GGA-PBEsol predicts that N substituting for C in Ti4NbC4 (I4/m) (1 in 16) has a mean density of states in a window of roughly ±0.4 eV centred on EF of 0.379 states/eV per atom.
GGA-PBEsol predicts that a lithium substitutional on gallium in hexagonal HfNiGa (P-62m, hexagonal) (1-in-9 replacement) has a ΔE_sub of 1.68 eV.
LDA predicts that the orthorhombic Zr2Co2Sn(100) surface (Cmmm, orthorhombic) (film 5.8 angstroms in thickness) has an E_vac − EF of 3.67 eV.
MS-PBEl gives rhombohedral B5PAs3Sb (R3m, rhombohedral) a mh* (harmonic average over directions) of 0.302 m₀.
r²SCAN predicts that the cubic InSnBi(110) surface (F-43m, cubic) (film 7.8 angstroms in thickness) has a nearest-neighbor distance averaged over all atoms of 3.097 Å, a distance between the top and bottom atomic planes of the slab of 5.462 Å and a shortest nearest-neighbor distance of 3.022 Å.
MACE-MPA-0 (machine-learned potential) gives a cobalt substitutional on silicon in beta-ZrSi (1-in-12 replacement) a ΔE_sub of 0.91 eV.
HSE gives the monoclinic Co5Ni2(001) surface (C2/m, monoclinic) (film 10.8 angstroms in thickness) a total magnetic moment per atom of 1.61 μB per atom.
r²SCAN predicts that the monoclinic SrIrO4(001) surface (C2/c, monoclinic) (film 10.2 angstroms in thickness) has a surface energy per unit area of 0.46 J m⁻².
r²SCAN+D3(BJ) gives trigonal Pd4SeS7 (P3m1, trigonal) a mass per unit volume of 5.709 g/cm^3, a nearest-neighbor distance averaged over all atoms of 2.400 Å, an a-axis lattice constant of 7.159 Å, a lattice constant c of 4.777 Å, a mean bond length at the Se site for 3-fold coordination of 2.499 Å and a mean bond length at the S site for 3-fold coordination of 2.396 Å.
MACE-MPA-0 (machine-learned potential) predicts that a neutral platinum vacancy in cubic LiPtIn2 (Fm-3m, cubic) (relative to the pure elements, supercell of 32 atoms) has a formation energy of 2.07 eV.
r²SCAN gives the tetragonal TmCo2B2C(100) surface (I4/mmm, tetragonal) (film 3.5 angstroms in thickness) (remark: doubtful) a surface energy per unit area of 2.26 J m⁻².
TASK gives a nitrogen substitutional on oxygen (next to 2 H) in monoclinic H2FePO5 (C2/c, monoclinic) (10% N doping) (remark: not the ground state) a calculated energy separation between the highest filled and lowest empty states of 0.275 eV.
HSE gives a neutral boron interstitial in rhombohedral Y8GeAs4S3 (R-3m, rhombohedral) (relative to the pure elements, supercell of 32 atoms) (remark: doubtful: it includes the strain energy of another functional's geometry) a formation energy of 2.71 eV.
GGA-PBEsol gives the (110) surface of TiRh2Al3 (P4/mmm) (4.2 Å film) an E_vac − EF of 4.57 eV.
LDA predicts that a tungsten substitutional on indium in trigonal InSiTe3 (P-31m, trigonal) (1-in-6 replacement) (remark: doubtful: the moment doesn't fit the electron count, so bands are partly filled on this k-mesh) has a total spin moment per cell of 2.732 μB and a largest local magnetic moment (spin contribution) of 1.401 μB.
GGA-PBEsol predicts that the orthorhombic TiVO4(010) surface (Imm2, orthorhombic) (film 3.8 angstroms in thickness) has an E_vac − EF of 4.64 eV.
r²SCAN+rVV10 predicts that an atomically thin sheet of trigonal MnSeTe (P3m1, trigonal) (1 layer thick) has a mean density of states in a window of roughly ±0.2 eV centred on EF of 0.344 states/eV per atom, a spin polarization near the Fermi level of 75.30 % and a largest local magnetic moment (spin contribution) of 3.473 μB.
r²SCAN+D3(BJ)-ATM predicts that a neutral copper-on-aluminum antisite defect in hexagonal Nb2Cu3Al (P63/mmc, hexagonal) (periodic cell with 36 atoms) has a mean density of states in a window of roughly ±0.4 eV centred on EF of 0.789 states/eV per atom, a spin polarization near the Fermi level of -36.87 %, a total spin moment per cell of 10.85 μB and a largest local magnetic moment (spin contribution) of 0.752 μB.
r²SCAN gives a copper substitutional on zinc in tetragonal MgHgZn2Se4 (I-42m, tetragonal) (1-in-8 replacement) (remark: doubtful) a total spin moment per cell of 0.393 μB and a largest local magnetic moment (spin contribution) of 0.145 μB.
r²SCAN predicts that tetragonal YFe2SiP (I4mm, tetragonal) has an a-axis lattice constant of 3.871 Å and a lattice constant c of 9.432 Å.
r²SCAN gives the (100) surface of CuBiS2 (Fdd2) (7.6 Å film) a CBM depth below vacuum of 3.36 eV.
r²SCAN gives a neutral cadmium-on-zinc antisite defect in orthorhombic Cd2HgZnTe4 (Pmm2, orthorhombic) (relative to the pure elements, supercell of 32 atoms) a formation energy of -0.04 eV.
HISS predicts that Hg substituting for Al (site 4 of 4) in Ag5Cu2Al7 (P-6m2) (3.57% Hg) (remark: doubtful: differences from other cells or methods may come from unequal k-meshes, smearings or other settings) has a mean density of states in a window of roughly ±0.4 eV centred on EF of 0.181 states/eV per atom.
PET-MAD-S 1.6 (machine-learned potential) predicts that a tin substitutional on indium in tetragonal InAlBi2 (I-42d, tetragonal) (1-in-8 replacement) has a ΔE_sub of 0.42 eV.
evGW0@PBEsol gives rhombohedral KAg3ZrSeS3 (R3m, rhombohedral) a calculated bandgap energy of 2.29 eV.
PET-OMat-S (machine-learned potential) gives hexagonal Co2AgAl (P-6m2, hexagonal) an elastic constant C44 of 48.68 GPa, a Hill-averaged Poisson ratio of 0.319, a longitudinal wave velocity of the polycrystalline aggregate of 5.044 km s⁻¹, an isotropic aggregate VS of 2.600 km s⁻¹ and a Debye temperature ΘD from the average sound velocity of 365.2 K.
PET-MAD-S 1.6 (machine-learned potential) gives orthorhombic SrSn5 (Immm, orthorhombic) a formation energy from the elements of -0.24 eV/atom.
SG4 gives monoclinic RbAg3Se2 (C2/m, monoclinic) a calculated energy separation between the highest filled and lowest empty states of 0.000 eV.
r²SCAN gives hexagonal Mg2Si (P-62m, hexagonal) a mean density of states in a window of roughly ±0.4 eV centred on EF of 0.199 states/eV per atom.
PET-OMat-S (machine-learned potential) predicts that trigonal CsKNaP (P-3m1, trigonal) (remark: doubtful: it relaxed to a cell whose proportions differ from the given one's by over 8%) has an elastic constant C44 of 4.06 GPa, a Hill-averaged Poisson ratio of 0.180, a longitudinal wave velocity of the polycrystalline aggregate of 2.420 km s⁻¹, an isotropic aggregate VS of 1.512 km s⁻¹ and a Debye temperature ΘD from the average sound velocity of 146.1 K.
r²SCAN+D3(BJ)+SOC gives a neutral aluminum-on-palladium antisite defect (next to 4 Pd and 8 Pt) in tetragonal Pt4Pd3Al (I4/mmm, tetragonal) (periodic cell with 32 atoms) a mean density of states in a window of roughly ±0.4 eV centred on EF of 0.804 states/eV per atom.
HSE03 predicts that monoclinic Ga2Al3As5 (Cm, monoclinic) has a calculated bandgap energy of 1.92 eV.